First-principles data

TiCoGe (#189) (-3.6% uniaxial strain along [11-20], other dimensions held) was studied in r²SCAN, where its calculated band gap E_g equals 0.0 eV.

Within r²SCAN+D3(BJ)-ATM, Sc2Se (#186) is found to have a calculated band gap E_g of 0.0 eV.

Within HSE06, CsAuTe2Se (#15) is found to have a calculated band gap E_g of 1.3 eV.

elpasolite K2NaInF6 was studied in GW (G0W0 from r²SCAN), where its calculated band gap E_g equals 9.6 eV.